DFT results

Formula, Symmetry, System, experiment, Functional, Result
LaYAl2, Fm-3m, "Pb substituting for Al, 1 in 16", -, r²SCAN, D(E) averaged from about 0.4 eV below to about 0.4 eV above EF 0.425 states/eV per atom
tetragonal ZrIrRhIn, I4̄m2, "neutral Rh-on-Zr antisite (Rh_Zr), supercell of 32 atoms", -, BEEF-vdW, D(E) averaged from about 0.4 eV below to about 0.4 eV above EF 0.384 states/eV per atom
Ni6AgCu, P-1, -, -, r2SCAN+rVV10, D(E) averaged from about 0.4 eV below to about 0.4 eV above EF 0.999 states/eV per atom; spin polarization ratio near the Fermi energy -68.50 %; largest atomic spin magnetic moment 0.746 μ_B
trigonal TiPt₃Se₈, P3̄m1, "neutral Se-on-Pt antisite (Se_Pt) (site 2 of 2), supercell of 36 atoms", -, GFN1-xTB (tight binding), D(E) averaged from about 0.4 eV below to about 0.4 eV above EF 0.698 states/eV per atom
Zr2VCo3, R-3m, "neutral V vacancy, 24-atom cell", -, HSE, D(E) averaged from about 0.4 eV below to about 0.4 eV above EF 0.569 states/eV per atom
monoclinic LaY₅As₆, C2/m, "neutral La-on-Y antisite (La_Y) (site 3 of 3), supercell of 36 atoms", -, r²SCAN, D(E) averaged from about 0.4 eV below to about 0.4 eV above EF 0.081 states/eV per atom
Al2Fe25, I4/mmm, middle pair, -, HSE, D(E) averaged from about 0.4 eV below to about 0.4 eV above EF 0.495 states/eV per atom; spin polarization ratio near the Fermi energy -52.81 %; net spin magnetisation per cell 71.85 μ_B; largest atomic spin magnetic moment 3.150 μ_B
Ag2Zn3Al2, C2/m, "neutral B interstitial, 28-atom cell", -, LDA, D(E) averaged from about 0.4 eV below to about 0.4 eV above EF 0.314 states/eV per atom
monoclinic Au₂Zn₂Al, P2/c, "neutral Zn monovacancy (V_Zn) (12-fold site), supercell of 30 atoms", -, r2SCAN+SOC, D(E) averaged from about 0.4 eV below to about 0.4 eV above EF 0.307 states/eV per atom
SrYPt2P2, P-3m1, "Se substituting for P, 1 in 8", -, r2SCAN+SOC, D(E) averaged from about 0.4 eV below to about 0.4 eV above EF 0.275 states/eV per atom
tetragonal PtNiSi, P4/nmm, -, -, HSE, D(E) averaged from about 0.4 eV below to about 0.4 eV above EF 0.098 states/eV per atom
rhombohedral Nb₃Mo₃SnGe, R3, "neutral interstitial N (Nᵢ), supercell of 32 atoms", -, HSEsol, D(E) averaged from about 0.4 eV below to about 0.4 eV above EF 0.335 states/eV per atom
tetragonal vanadyl molybdate (VMoO₅), P4/n, "K-on-Mo substitution (K_Mo), substituted fraction x = 1/4", -, r²SCAN, D(E) averaged from about 0.4 eV below to about 0.4 eV above EF 0.297 states/eV per atom; spin polarization ratio near the Fermi energy -53.08 %; net spin magnetisation per cell 1 μ_B; largest atomic spin magnetic moment 0.121 μ_B
Ti5WZn2, I4/mmm, "Nb substituting for Ti (next to 8 Ti, 2 W and 4 Zn), 1 in 20", -, r²SCAN, D(E) averaged from about 0.4 eV below to about 0.4 eV above EF 1.191 states/eV per atom
L10 NiFe, P4/mmm, "Sn-on-Fe substitution (Sn_Fe), substituted fraction x = 1/16", -, r²SCAN, D(E) averaged from about 0.4 eV below to about 0.4 eV above EF 0.575 states/eV per atom; spin polarization ratio near the Fermi energy -49.46 %; net spin magnetisation per cell 51.57 μ_B; largest atomic spin magnetic moment 2.918 μ_B
trigonal Sc₃GeS₂, P3̄m1, "Ta-on-Sc substitution (Ta_Sc) (next to 6 S), x_Ta = 16.7%", -, WC, D(E) averaged from about 0.4 eV below to about 0.4 eV above EF 0.510 states/eV per atom
rhombohedral HfTa₂Nb₂C₅, R3̄m, "Zr-on-Ta substitution (Zr_Ta), substituted fraction x = 1/8", -, r²SCAN, D(E) averaged from about 0.4 eV below to about 0.4 eV above EF 0.280 states/eV per atom
rhombohedral Nb₃C₂, R3̄c, "neutral Nb monovacancy (V_Nb), supercell of 40 atoms", -, r2SCAN+SOC, D(E) averaged from about 0.4 eV below to about 0.4 eV above EF 0.398 states/eV per atom
MnAl, Pm-3m, "Be substituting for Al, 1 in 16", -, HSE, D(E) averaged from about 0.4 eV below to about 0.4 eV above EF 0.306 states/eV per atom; spin polarization ratio near the Fermi energy -49.34 %; net spin magnetisation per cell 59.45 μ_B; largest atomic spin magnetic moment 3.944 μ_B
rhombohedral PdPt₂Sb₂, R3̄m, -, -, r2SCAN+SOC, D(E) averaged from about 0.4 eV below to about 0.4 eV above EF 0.379 states/eV per atom
L12 MnPt₃, Pm3̄m, -, "ordered moment 3.6 μB (Cu3Au type, for Mn, 77 K, neutron diffraction and magnetization)", HSEsol, D(E) averaged from about 0.4 eV below to about 0.4 eV above EF 0.506 states/eV per atom; spin polarization ratio near the Fermi energy 18.37 %; largest atomic spin magnetic moment 4.290 μ_B
tetragonal RuPtNiAl₃, P4mm, "Pb-on-Pt substitution (Pb_Pt), substituted fraction x = 1/4", -, r²SCAN, D(E) averaged from about 0.4 eV below to about 0.4 eV above EF 0.353 states/eV per atom
rhombohedral Nb₃MoS₇Se, R3m, -, -, r2SCAN+rVV10, D(E) averaged from about 0.4 eV below to about 0.4 eV above EF 0.542 states/eV per atom
monoclinic Zr₂S₃, C2/m, "neutral S monovacancy (V_S) (site 2 of 2), supercell of 30 atoms", -, r²SCAN, D(E) averaged from about 0.4 eV below to about 0.4 eV above EF 0.379 states/eV per atom